Computed values

Compound, Space group, System, Method, Remark, Result
GaN(0001)-(2×2):H with N adatoms, -, "neutral O atom on N's site, 1.05 nm² cell", r2SCAN+rVV10, this method missed its lab check; the polar slab has an unscreened field, "total-energy difference E_2nd layer − E_6th layer -0.70 eV; segregation energy from layer 6 to layer 4, negative if favorable -0.30 eV"
gaseous Zr(C5H4tBu)2Cl2, -, "from the crystal with space group P21, 2 formula units per primitive cell, hypothetical packing copied from the Ti analogue", rev-vdW-DF2, -, electric dipole moment 3.49 D; mean distance between bonded zirconium and chlorine atoms 2.430 Å; mean distance between bonded zirconium and carbon atoms 2.546 Å
silicon carbide, "P6₃mc, #186", "Li occupying an interstitial site at a (6,2) double Shockley fault lying in the (0001) plane, 4H polytype, Zhdanov numbers counted towards the Si face, charge +1, relative to its lowest site in the bulk on the polar fault's lower-energy side", PBEsol on rescaled r2SCAN geometries (VASP), not checked against measurements; uncertain by about 0.01 eV from the potential step across the fault, "relative defect energy ΔE at a site neighbouring 4 C, 2.2 Å from the fault mid-plane on the anion-face side 0.068 eV; relative defect energy ΔE at a site neighbouring 4 C, 4.7 Å from the fault mid-plane on the anion-face side 0.013 eV"
amorphous Si3N4 with 4.3 NH2 and 4.3 NH per nm², -, "reaction [C2H3O2]* + WF6 → F* + [C2H3O2]WF5 at a full inhibitor layer of acetic acid (bound by AcOH + NH2* → C2H3O2* + NH3; 4.3 per nm²), less one molecule per cell,, 1.16 nm² cell", HSE06-D3(BJ)//r2SCAN+rVV10, not checked against measurements; its edge-sharing tetrahedra may be unusually reactive; one patch of a glass that a learned potential made; the by-product is still bonded; the slab has a lower form, relative energy of the intermediate still holding the byproduct (separated reactants = 0) -0.74 eV
tetragonal (P42/nmc) HfO2 with In on 6.25% of the cation sites and compensating vacancies on 1.56% of the O sites, -, "stress-free, one quasi-random Hf30In2O63 cell", r2SCAN+rVV10, "the tetragonal cell is distorted, and is tetragonal only on average", "mean In charge state from Bader partitioning, positive for electron loss 2.00 e; mean Hf charge state from Bader partitioning, positive for electron loss 2.73 e; mean O charge state from Bader partitioning, positive for electron loss -1.36 e"
rutile germanium dioxide, -, "sulfur atom occupying an oxygen lattice site, neutral, 1e20 defects/cm³", HSE06 (partly with r2SCAN force constants) + T-matrix and Boltzmann transport, the same calculation in r2SCAN missed its lab check, mean rate of pure mass-difference scattering of phonons by defects at 1.5 THz 0.0075 ns⁻¹; mean rate of pure mass-difference scattering of phonons by defects at 2 THz 0.024 ns⁻¹; mean rate of pure mass-difference scattering of phonons by defects at 3 THz 0.12 ns⁻¹; mean rate of pure mass-difference scattering of phonons by defects at 4 THz 0.38 ns⁻¹; mean rate of pure mass-difference scattering of phonons by defects at 6 THz 6.7 ns⁻¹; mean rate of pure mass-difference scattering of phonons by defects at 8 THz 25 ns⁻¹
c-boron arsenide, -, "vacant arsenic site, in its lowest form at each charge", HSE06 hybrid DFT, the same atoms are lower as another defect; not checked against measurements, "ΔE^f (q = 0, hydrostatic, ΔV/V_0 = -1.5%) -40 meV; ΔE^f (q = 0, hydrostatic, ΔV/V_0 = +1.5%) 23 meV; ΔE_f at -2% biaxial strain in the (001) plane, lowest-energy defect orientation, q = 0 -204 meV; ΔE_f at +2% biaxial strain in the (001) plane, lowest-energy defect orientation, q = 0 -40 meV; change in defect formation energy at -1% strain under uniaxial stress along [110] for charge state 0, most favorable orientation -51 meV; change in defect formation energy at +1% strain under uniaxial stress along [110] for charge state 0, most favorable orientation -35 meV"
"titanium-doped HfO₂ in the polar Pca2_1 phase, Ti on 6.25% of cation sites", -, "(111) film at 0% biaxial strain, one quasi-random Hf30Ti2O64 cell", r2SCAN+rVV10, -, "average dynamical charge of Ti, Born (transverse) 5.19 e; average dynamical charge of Hf, Born (transverse) 5.23 e; average dynamical charge of O, Born (transverse) -2.61 e"
Cu₂LiP₂, "I4/mmm, #139", r2SCAN structure, HSE06 hybrid DFT, -, average Fermi velocity 9.89 ×10⁵ m/s
a-HfO₂ with a surface OH coverage of 6.7 per nm², -, "reaction O-H* + Hf(NMe2)4 → O-Hf(NMe2)3* + HNMe2 (Hf(NMe2)4 = tetrakis(dimethylamido)hafnium) at a full inhibitor layer of butanethiol (bound by BuSH + OH* → C4H9S* + H2O; 3.3 per nm²), less one molecule per cell,, 1.19 nm² cell, gas at 10 Pa", transition-state theory on optB88-vdW//r2SCAN+rVV10, not checked against measurements; an unconfirmed saddle; one patch of a glass that a learned potential made; the separated products may be too high; with estimated vibrations, "log10(net TOF / s⁻¹) at 150 °C, without competing reactions 4.1; log10(net TOF / s⁻¹) at 250 °C, without competing reactions 4.1; log10(net TOF / s⁻¹) at 350 °C, without competing reactions 3.6"
the gas-phase ion-pair formation e⁻ + GaBr2 → GaBr⁺ + Br⁻ + e⁻, -, -, ωB97M-V//ωB97X-D3(BJ), not checked against measurements, thermodynamic threshold energy at 0 K 7.79 eV
Ta(110) slab with a single O-for-Ta substitution at 4.6 Å depth, -, O relaxes off the site, rev-vdW-DF2, this method missed its lab check on pure metals, "reaction energy for substituting O for Ta, consuming H₂O(g) and releasing H₂(g) and Ta(s) 0.40 eV"